First-principles data

DFT (r2SCAN) gives monoclinic ScTl3F6 (Cc) an electronic permittivity by r2SCAN of 3.28.

spin-polarised G₀W₀@r2SCAN (with PBE+U's spin-orbit coupling added) predicts that alpha-FeF3 (start: r²SCAN) has a band gap by G0W0 from r2SCAN with spin-orbit coupling of 5.53 eV, a splitting of the conduction edge between the spins by G0W0 from r2SCAN with spin-orbit coupling of 0.00 eV and a margin from the conduction edge up to the lowest empty d level by G0W0 from r2SCAN with spin-orbit coupling of 0.00 eV.

r2SCAN+U+rVV10 predicts that monoclinic MnSbF8 (C2/m) has an energy of formation of -2.5 eV/atom.

DFT (r2SCAN) gives ScMg5Au4 (P4/m) an energy of formation of -0.6 eV/atom.

DFT (r2SCAN) predicts that Rb3CuC4 (I-4m2) has an energy of formation of 0.2 eV/atom.

DFT (PBE) gives orthorhombic Al3CuPt4 (Cmmm) a shear modulus of 75 GPa and a Young's modulus of 198 GPa.

DFT (r2SCAN) predicts that tetragonal SnRu2Np2 (P4/mbm) has a density of 12.83 g/cm³, an energy above competing phases of 6 meV/atom, a cohesive energy of 5.30 eV/atom and a states at Fermi level of 0.98 per eV per atom.

DFT (r2SCAN) predicts that trigonal ordered Hf0.5Zr0.5CuP (P-3m1) has a volume of 15 Å³/atom.

rev-vdW-DF2 predicts that rhombohedral COS (R3m) has a net moment of 0.0 μB/atom.

r2SCAN+rVV10 predicts that β-RuP4 (P-1) has a density of 4.82 g/cm³, an energy above competing phases of -47 meV/atom and a cohesive energy of 4.71 eV/atom. In experiments on RuP4 (P-1), the density is 4.84 g/cm³ (h (triclinic), 298 K, X-ray density).

DFT (r2SCAN) gives tetragonal Mn2CeSi2 (I4/mmm) a density of 5.73 g/cm³, an energy above competing phases of -75 meV/atom, a cohesive energy of 4.56 eV/atom and a states at Fermi level of 0.81 per eV per atom.

DFT (PBE) predicts that CsCl-type FeV (spin-restricted) has a calculated band gap of 0.0 eV.